## hydroxylated monoclinic HfO2(001), with 7.6 bridging OH per nm², surface Hf atom (bonded to 7 O; 1.5 Å below the surface's top heavy atom; one of 4 alike)
r2SCAN ΔSCF on r2SCAN+rVV10 geometries results
remark: its lab check passed, but had no case like this; its calibration, in a metal, may not carry over; less sure for a transition metal in a compound
Hf 4f7/2 XPS binding energy on the vacuum scale with single-line experimental calibration: 21.54 eV

## hydroxyl-covered monoclinic ZrO<sub>2</sub>(-111) with a bridging OH density of 4.5 × 10¹⁴ cm⁻², Hf atom (bonded to 4 Cl, and to 2 O of the surface) of intact adsorbed HfCl4, 0.75 nm⁻² coverage
HSE06 ΔSCF on r2SCAN+rVV10 geometries results
remark: its lab check passed, but had no case like this; its calibration, in a metal, may not carry over; a bond of the surface opens; less sure for a transition metal in a compound
Hf 4f7/2 BE (vs. E<sub>vac</sub> of the adsorbate-free surface, one-point calibration to experiment): 21.76 eV

## α-cristobalite SiO<sub>2</sub>(101) surface with 4.9 single silanol groups per nm², Hf atom (in C7H19HfN2O; bonded to O and 2 N, and to 2 O of the surface) of the adsorbed product of the step O-Hf(NEtMe)3* + MeOH → O-Hf(NEtMe)2(OMe)* + HNEtMe (earlier: Hf(NEtMe)4 binds at O-H and loses NEtMe as HNEtMe), 0.61 nm⁻² coverage
HSE06 ΔSCF on r2SCAN+rVV10 geometries results
remark: its lab check passed, but had no case like this; its calibration, in a metal, may not carry over; the product may have lower forms; less sure for a transition metal in a compound
Hf 4f7/2 BE (vs. E<sub>vac</sub> of the adsorbate-free surface, one-point calibration to experiment): 21.08 eV

## bare (110) face of InP, Hf atom (bonded to 4 Cl, and to P of the surface) of intact adsorbed HfCl4, 0.68 nm⁻² coverage
HSE06 ΔSCF on r2SCAN+rVV10 geometries results
remark: its lab check passed, but had no case like this; its calibration, in a metal, may not carry over; less sure, as electrons probably drifted into a level that the hole pulls down; less sure for a transition metal in a compound
Hf 4f7/2 BE (vs. E<sub>vac</sub> of the adsorbate-free surface, one-point calibration to experiment): 21.86 eV